Calculated properties

ordered GaAlSTe0.5Se1.5 in P1, no. 1 by MS2 (remark: doubtful: it includes the strain energy of another functional's geometry) -> mixing energy relative to GaAlSSe2 and GaAlSTe2 in the Cc structure 3.194 meV per atom
copper indium chloride CuInCl4 in I-4, no. 82, neutral copper vacancy defect (Vac_Cu), 30-atom supercell by AM05 -> computed largest energy gap near the Fermi level 1.941 eV, computed occupied-unoccupied gap 0.000 eV
Ba-Ga compound Ba3Ga2 in C2/c, no. 15, (110) facet, 12.3 Å thick by r2SCAN+SOC -> vacuum work function 2.26 eV
zirconium titanium niobium nitride ZrTi5NbN7 in Cm, no. 8, selenium-for-nitrogen substitution (Se_N) (site 1 of 7), 1/21 substitution by SG4 -> mean density of states in a window of roughly ±0.4 eV centred on EF 0.434 states/eV per atom